First-principles data

Compound	Symmetry	Case	Method	Remark	Result	lab value
yttrium vanadate	#141	lead-on-vanadium substitution (Pb<sub>V</sub>), 1 out of 6	HSE	doubtful	calculated largest energy gap near the Fermi level 3.882 eV; net spin magnetisation per cell 1 Bohr magnetons; maximum spin magnetic moment on a single atom 0.200 Bohr magnetons	undoped YVO4 (I41/amd): optical gap = 4.0 eV (absorption edge, approximate)
BaInSnH	#156	lead-on-indium substitution (Pb<sub>In</sub>), 1 out of 9	GGA-PBEsol	doubtful	substitutional energy 0.87 eV	-
Ca<sub>5</sub>MgS<sub>6</sub>	#12	(010) surface plane, 5.9 Å thick film	HSE12s	-	electron affinity 2.07 eV	-
Y5S6	C2/m	-	r2SCAN-L	-	calculated band gap 0.00 eV	-
Sc<sub>5</sub>BiSe<sub>4</sub>	#71	(010) surface plane, 8.3 Å thick film	r²SCAN	-	E<sub>surf</sub> 0.41 J m-2	-
CsHgBrCl<sub>2</sub>	#11	-	r²SCAN	-	ΔH<sub>f</sub> -1.35 eV per atom	-
Fe2Hf3Si4	C2/m	(010) surface, 7.8 Å film	r²SCAN	-	work function φ 4.39 eV	-
Ge<sub>2</sub>Si<sub>10</sub>H<sub>3</sub>	-	2D sheet	sX-LDA	-	calculated band gap 0.94 eV	-
CsSnSb	#156	tellurium-on-antimony substitution (Te<sub>Sb</sub>), 1 out of 9	PBE0	-	maximum spin magnetic moment on a single atom 0.112 Bohr magnetons	-
Ga<sub>2</sub>TeS	#8	neutral tellurium-on-sulfur antisite defect (Te<sub>S</sub>) (site 3 of 3), 36-atom host supercell	HSE06+D3(BJ)	-	calculated largest energy gap near the Fermi level 1.780 eV; calculated E<sub>LUMO</sub> − E<sub>HOMO</sub> 1.780 eV	-
Pb3Se4	C2/m	-	rVV10	-	density ρ 7.139 g/cm^3; mean nearest-neighbour distance 2.904 Å; mean Pb–neighbor distance (6 nearest neighbors) 3.110 Å	-
NiGaSn	F-43m	neutral Sn interstitial, 24-atom cell, from the pure elements	r2SCAN+rVV10	-	E<sub>form</sub> 3.17 eV	-
K<sub>2</sub>NaUCl<sub>6</sub>	#225	-	OFR2	-	net magnetization 0.30 μB per atom	-
Zr<sub>4</sub>GeP<sub>2</sub>	#11	neutral interstitial hydrogen (H<sub>i</sub>), 28-atom host supercell	r2SCAN+rVV10	-	average DOS within approximately ±0.4 eV of the Fermi level 0.421 states/eV per atom	-
MnZn4Ga8	Immm	-	MACE-MPA-0 (machine-learned potential)	-	Debye characteristic temperature from elastic data 216.4 K	-
Al2B2GaInP6	P1	-	r²SCAN	-	ΔH<sub>f</sub> -0.37 eV per atom	-
FePt<sub>6</sub>Cu	#123	ruthenium-on-iron substitution (Ru<sub>Fe</sub>), 1 out of 4	r2SCAN+rVV10	-	substitutional energy 1.25 eV	-
Cd<sub>5</sub>S<sub>3</sub>SeTe	#44	-	DFT-LDA	-	calculated E<sub>g</sub>^dir 0.247 eV	-
Sc<sub>2</sub>Ir<sub>3</sub>Rh<sub>3</sub>B<sub>4</sub>	#10	platinum-on-rhodium substitution (Pt<sub>Rh</sub>) (site 1 of 3), 1 out of 6	r²SCAN	-	average DOS within approximately ±0.4 eV of the Fermi level 0.357 states/eV per atom	-
RuIr<sub>3</sub>	#194	(0001) surface plane, 10.9 Å thick film	HSE	-	work function φ 5.52 eV	-
MgGaAs	#5	(001) surface plane, 22.5 Å thick film	rMGGAC	-	electron affinity 2.82 eV	-
MgCd<sub>3</sub>Te<sub>4</sub>	#121	gallium-on-cadmium substitution (Ga<sub>Cd</sub>) (site 1 of 2), 1 out of 12	r2SCAN+rVV10	doubtful	net spin magnetisation per cell 0.499 Bohr magnetons; maximum spin magnetic moment on a single atom 0.128 Bohr magnetons	-
Nb<sub>3</sub>S<sub>4</sub>	#176	molybdenum-on-niobium substitution (Mo<sub>Nb</sub>), 1 out of 12	r2SCAN+SOC	doubtful: it includes the strain energy of another functional's geometry	substitutional energy 0.95 eV	-
Sr<sub>2</sub>RuCoSi<sub>2</sub>	#115	-	PET-OMat-S (machine-learned potential)	-	second-order elastic constant C<sub>11</sub> 120.2 GPa; second-order elastic constant C<sub>12</sub> 26.64 GPa; second-order elastic constant C<sub>13</sub> -12.86 GPa; second-order elastic constant C<sub>33</sub> -58.85 GPa; second-order elastic constant C<sub>44</sub> -120.9 GPa	-